{"compound": "In1 P1 S4", "space_group": "I-4, No. 82", "system": "S self-interstitial", "method": "r2SCAN with HSE06 band edges", "zero-phonon line for hole capture in charge state -2 [eV]": 2.60, "relaxation energy for hole capture in charge state -2 [eV]": 0.94, "peak emission energy Eem for hole capture at charge -2 (if radiative) [eV]": 1.66, "emission FWHM at 300 K for hole capture in charge state -2 [eV]": 0.53}
{"compound": "Hg0.867Pd0.133Se", "space_group": "F-43m", "system": "random alloy", "method": "r2SCAN+rVV10", "cell volume per atom [Å³ per atom]": 27.9}